Calculated properties

Calculations on a (110) film of Cr2W6V3 (about 8 Å thick, orientation given in the ordered crystal's axes, with molybdenum in place of the outermost chromium) with HSE06 yield a theoretical energy gap of 0.00 eV. Calculations on a tin substitutional on silicon (next to 6 Cu and 3 Mg) in CuMgSi [P31m] (1 in every 9 substituted) with r²SCAN yield a substitutional energy of 0.17 eV. Calculations on Co2MoTi3Si3 [Amm2] with r2SCAN+rVV10 yield a mean density of states in a window of roughly ±0.4 eV centred on E_F of 0.524 states/eV per atom. Calculations on the (010) Nb3As2P surface [Imm2] (film thickness 10.2 Å) with MACE-MPA-0 (machine-learned potential) yield a specific surface energy of 2.26 J/m². With r²SCAN, we obtain for the (110) surface of LaYAuZn [P4mm] (7.7 Å film) (remark: doubtful) a mean density of states in a window of roughly ±0.2 eV centred on E_F of 0.779 states/eV per atom. Calculations on neutral antisite phosphorus on the antimony sublattice (site 2 of 2) in Al7P2As3Sb2 [R3m] (56-site supercell, all Δμ = 0 relative to the elemental phases) with PBEsol yield a formation enthalpy of -1.12 eV. With TM, we obtain for LiSb3O4Cl2 [Amm2] (remark: doubtful: it includes the strain energy of another functional's geometry) a formation enthalpy of -1.54 eV per atom. Calculations on a (100) film of La2MgP2 (~12 Å thick, indexed on the ordered crystal's axes) with HSE06 yield a theoretical energy gap of 0.00 eV.